| Crystal | Functional | Net Bader charge on the adsorbate [e] | Work function change on adsorption (one adsorbate per 1.07 nm²) [eV] | Highest harmonic wavenumber of the adsorbate [cm-1] |
|---|---|---|---|---|
| CH₃CCH₂ adsorbed on the N/Ti termination of TiN(100) | rev-vdW-DF2 | -0.57 | 0.50 | 3016 |